Task: estimate the r2SCAN meta-GGA result for tetragonal MnFeZnGa (#119).
Answer: heat of formation -0.14 eV atom⁻¹

Task: estimate the r2SCAN meta-GGA result for NiCu6Ga (I4/mmm).
Answer: bare conduction-electron plasma energy E_p 7.11 eV, minimum unscreened plasma energy over polarizations 6.11 eV, energy of the lowest plasmon mode 10.93 eV, localized surface plasmon resonance quality factor −ε_1/ε_2 at 633 nm 0.87, α_s (opaque sample) 26 % and visible light transmittance of a 10 nm film 30 %

Task: estimate the r2SCAN meta-GGA result for V2NiPt5 (Pbam).
Answer: PDOS(E_F) of vanadium 3d orbitals per eV per atom of V 1.63, PDOS(E_F) of nickel 3d orbitals per eV per atom of Ni 1.13 and PDOS(E_F) of platinum 5d orbitals per eV per atom of Pt 0.53

Q: What does r2SCAN shifted to the HSE06 gap give for rhombohedral Ba₇Sn(BO₃)₆ (#148)?
A: The n_o(589 nm) is 1.76 and the n (E ∥ c, λ = 589 nm) is 1.75.